Computed values

Calculations on a surface Ru atom (bonded to 9 Ru, and to C of the adsorbate; level with the adsorbate-free surface's top heavy atom; one of 6 alike) beside reacted GaMe3 (split into CH3Ga (on Ru) and 2 × CH3 (on Ru)) on bare Ru(0001) (coverage 0.99 per nm²) with r²SCAN ΔSCF on r²SCAN+rVV10 geometries (remark: its lab check passed, but had no case like this; other products may be lower) yield a Ru 3d5/2 core-level binding energy relative to E_F (calibrated against one experimental peak) of 279.78 eV, a ΔE_B(Ru 3d5/2) relative to the substrate line of -0.21 eV, an initial-state term of ΔE_B(Ru 3d5/2) relative to the substrate line of -0.17 eV and a ΔBE_final(Ru 3d5/2) vs. substrate peak of -0.04 eV. With PBEsol ΔSCF on r²SCAN+rVV10 geometries, we obtain for a surface W atom (bonded to 10 W, and to Cl and Si of the adsorbate; 0.1 Å above the adsorbate-free surface's top heavy atom; one of 5 alike) beside reacted Si2Cl6 (split into ClSi (on W), Cl2Si (on W) and 3 × Cl (on W)) on W(110) (clean surface) (coverage 0.88 per nm²) (remark: its lab check passed, but had no case like this; other products may be lower) a W 4f7/2 core-level binding energy relative to E_F (calibrated against one experimental peak) of 31.33 eV and a ΔE_B(W 4f7/2) relative to the substrate line of -0.06 eV. With r²SCAN, we obtain for a Zn atom (bonded to 5 O at 1.91 to 2.47 Å) in a-InGaZnO4 (cooling rate 270 K/ps) (defect-free, quenched sample 1) (remark: such values missed their lab check; a learned potential made the glass) a nuclear quadrupole coupling constant C_Q of ⁶⁷Zn of 24.7 MHz and an asymmetry parameter of the nuclear quadrupole interaction of 0.53. Calculations on platinum in an interstitial position in Si with DD-RSH-CAM (remark: this charge state isn't settled) yield a nearest-neighbour distance d_NN of Pt (neighbour: Si), charge +2 of 2.37 angstrom and a nearest-neighbour distance d_NN of Pt (neighbour: Si), charge +1 of 2.39 angstrom. With RPBE-D3//r²SCAN+rVV10, we obtain for atomic S adsorbed on fluorinated monoclinic HfO2(-111), with 18.3 F per nm² (coverage 0.76 per nm²) (remark: not checked against measurements; the surface is metastable, as it has a lower form; a bond of the surface opens) an adsorption energy (negative if bound) of -1.62 eV. With r²SCAN+rVV10, we obtain for the reaction O-SiH(NMe2)2* + H2O → O-SiH(NMe2)(OH)* + HNMe2 (co-reactant's ligand exchange; following O-H* + SiH(NMe2)3 → O-SiH(NMe2)2* + HNMe2; the grafted Si is bonded to one O of the surface) on amorphous SiO2 with 4.1×10¹⁴ OH/cm² (1.45 nm² cell) (remark: this method missed its lab check on barriers; a higher saddle may lie on the way; one patch of a glass that a learned potential made) a transition-state energy relative to the adsorbed state of 0.43 eV, a ΔE‡ measured from the infinitely separated reactants of -0.12 eV and an overall energy barrier including desorption (largest rise from any state to a later one) of 0.43 eV. Calculations on the reaction O-[C2H5]* + MoCl5 → O-MoCl4* + [C2H5]Cl at a full inhibitor layer of iodoethane (bound by EtI + H* → C2H5* + HI; 4.5 per nm²), less one molecule per cell, on amorphous Al2O3 with 7.2 OH per nm² (1.11 nm² cell, gas at 10 Pa) with transition-state theory on HSE06-D3(BJ)//r²SCAN+rVV10 (remark: not checked against measurements; one patch of a glass that a learned potential made; the slab has a lower form; with estimated vibrations) yield a log10 of the net rate per site in s⁻¹ at 250 °C, ignoring competing reactions of -4.9, a log10 of the net rate per site in s⁻¹ at 400 °C, ignoring competing reactions of -4.0 and a log10 of the net rate per site in s⁻¹ at 550 °C, ignoring competing reactions of -3.4. Calculations on the elementary step CH2OH* + * → HCHO* + H* on Rh(111) with r²SCAN+rVV10//rev-vdW-DF2 (remark: the same calculation in rev-vdW-DF2 missed its lab check; the slab's lower magnetic state isn't used) yield an activation energy from the adsorbed reactant of 0.79 eV. With rev-vdW-DF2, we obtain for CH2CHCC adsorbed on Mo(321) a net charge of the adsorbed species by Bader analysis of -1.76 e, an adsorption-induced work function shift Δφ for a surface area of 1.11 nm² per adsorbate of -0.19 eV and a highest harmonic wavenumber of the adsorbate of 3026 cm⁻¹. With CCSD(T)//ωB97X-D3(BJ), we obtain for the dissociation of gaseous AlH(NH2) into AlH and NH2 (remark: not checked against measurements) a bond dissociation energy at 0 K of 3.05 eV. Calculations on a Zn atom (bonded to 4 O at 1.93 to 2.03 Å) in indium zinc oxide (amorphous, 5 In per 1 Zn) (defect-free, quenched sample 1) with r²SCAN (remark: such values missed their lab check; a learned potential made the glass) yield a nuclear quadrupole coupling constant C_Q of ⁶⁷Zn of 21.8 MHz and an asymmetry parameter of the nuclear quadrupole interaction of 0.65. Calculations on rutile-phase TiO2 with 2 substitutional Ge on the Ti sublattice per 8-formula-unit supercell (one quasi-random cell, stress-free, space group P1, the ideal rutile cell's axes a ≤ b) with GGA-PBEsol (remark: not checked against measurements) yield a cell length a of 4.552 angstrom, a unit-cell dimension b of 4.552 angstrom, a unit cell parameter c of 2.935 angstrom, a V/f.u. of 30.40 Å^3 and a largest deviation of α, β or γ from 90° of 0.1 °.